| Crystal | Space group | Case | Functional | Remark | S at carrier concentration 1e+18 cm⁻³ and T = 300 K [μV K⁻¹] | S at carrier concentration 1e+19 cm⁻³ and T = 300 K [μV K⁻¹] | S at carrier concentration 1e+20 cm⁻³ and T = 300 K [μV K⁻¹] | S at carrier concentration 1e+21 cm⁻³ and T = 300 K [μV K⁻¹] |
|---|---|---|---|---|---|---|---|---|
| tetragonal B2GaRh5Sc2 | P4/mbm | mobile electrons | r2SCAN + spin-orbit coupling | The undoped crystal's own electrons and holes change the coefficient by 10 μV/K or more up to 10²¹ per cm³ at 300 K, up to 10²¹ at 600 K and up to 10²¹ at 900 K, and the second set's often at heavier doping and lower temperature too. Those values, of which some even have their sign reversed, hang on the overlap, and on giving electrons and holes the same relaxation time. r2SCAN can close a real gap. HSE06 gives these bands no gap | 23 | 23 | 23 | 27 |
| monoclinic Na2S4O6·2H2O | C2 | mobile electrons | HSE06 + spin-orbit coupling | - | -688 | -490 | -290 | -76 |
| tetragonal BaGe3Mg4 | P4/mmm | hole transport | r2SCAN + spin-orbit coupling | The undoped crystal's own electrons and holes change the coefficient by 10 μV/K or more up to 10²⁰ per cm³ at 300 K, up to 10²¹ at 600 K and up to 10²¹ at 900 K, and the second set's often at heavier doping and lower temperature too. Those values hang on the overlap, and on giving electrons and holes the same relaxation time. r2SCAN can close a real gap. HSE06 gives these bands no gap | 32 | 33 | 41 | 48 |
| podlesnoite (BaC2Ca2F2O6) | - | hole transport | r2SCAN + spin-orbit coupling | - | 720 | 522 | 326 | 142 |